Calculated properties

Task: estimate the vdW-DF-cx result for a beta-SrHN(010) slab (film 7.8 angstroms in thickness) (remark: doubtful: it includes the strain energy of another functional's geometry).
Answer: γ_surf 0.9 J/m^2